Simulation summary

[r²SCAN] CsSnS₃ [P1̄, #2]: static dielectric constant ε0 = 8
[r²SCAN] Ac2SeSBr2 [P-4m2], +0.5% biaxial strain in the (001) plane: static dielectric constant ε0 = 13
[GGA-PBEsol] Li₄RaSb₂ [R3̄m, #166] (remark: doubtful): static dielectric constant ε0 = 19
[r²SCAN] Y2ScAlS6 [R3]: static dielectric constant ε0 = 18
[GGA-PBEsol] Na₃PS₄ [Pmn2₁, #31]: static dielectric constant ε0 = 6
[r²SCAN] ZnHfO3 [R3c], +0.75% uniaxial strain along [1-100]: static dielectric constant ε0 = 29
[r²SCAN] Na₄GaI₂Cl₃ [Cm, #8]: static dielectric constant ε0 = 13
[GGA-PBEsol] SrZn₂Cl₄F₂ [C2/m, #12]: static dielectric constant ε0 = 8
[GGA-PBEsol] Cs2Ca2AsP [P4mm]: static dielectric constant ε0 = 13
[r²SCAN] KAlSiO₄ [I4̄, #82]: static dielectric constant ε0 = 5
[GGA-PBEsol] BaMg₃S₄ [P6₃/mmc, #194], lattice parameters set to BaMg₃Se₄ values: static dielectric constant ε0 = 52
[GGA-PBEsol] Be₂CdHgS₄ [I4̄, #82]: static dielectric constant ε0 = 11
[r2SCAN+D3(BJ)] MgGeAsP [I2₁2₁2₁, #24]: static dielectric constant ε0 = 11
[GGA-PBEsol] Ag3ScCl6 [R-3]: static dielectric constant ε0 = 12
[GGA-PBEsol] CdSnGeZnO₄ [Pm, #6] (remark: doubtful): static dielectric constant ε0 = 22
[SG4] KTlI₂ [R3m, #160], +3% strain applied along the [112̄0] axis: static dielectric constant ε0 = 11